Simulation summary

When TaNb5N6 [P-6] is calculated with MACE-MPA-0 (machine-learned potential) (remark: without LO-TO splitting), the highest zone-center phonon is 582 cm-1.

We ran PET-OMat-S (machine-learned potential) on Ge3As4 [P6_3/m] and found that its formation energy is 0.2 eV/atom.

We ran DFT (PBEsol) on RuCo3Si4 [R3] (+2% biaxial strain in the (0001) plane) and found that its volume is 11 Å³/atom.

We ran LAK on MoTiSnTe6 [Cm] (remark: doubtful: it includes the strain energy of another functional's geometry) and found that its formation energy is -0.2 eV/atom.

We ran DFT-LDA on AlRuLa2O6 [P4/mmm] (at 12 GPa) and found that its change in volume is -4.640 %.

We ran PBE+D3(BJ) on CeOSe [F-43m] and found that its volume is 21 Å³/atom.

We ran DFT (PBE) on Zn4S3Se [P3m1] (-2% biaxial strain in the (0001) plane) and found that its electron effective mass is 0.15 m_e.

We ran MACE-MPA-0 (machine-learned potential) on TaSiC2 [Pm] (remark: without LO-TO splitting) and found that its highest zone-center phonon is 694 cm-1.

We ran DFT (PBE) on cubic BaCl2 [Fm-3m] and found that its static dielectric constant is 8. Experimentally, BaCl2 (Pnma) has a static permittivity of 9.81 (298 K).

We ran HSE06 hybrid DFT on AlLu2ScO6 [R3] and found that its theoretical smallest direct gap is 6.466 eV.

We ran PBE0 on In2BAlN4 [Cm] and found that its theoretical band gap is 2.4 eV.

We ran SevenNet-0 (machine-learned potential) on Th2SbPTe2 [P-4m2] and found that its lowest optical phonon at the zone centre (negative if imaginary) is -95.60 cm⁻¹.